* PaRuSn (Pnma): DFT (r2SCAN) electron group velocity at the Fermi surface 1.79 10⁵ m/s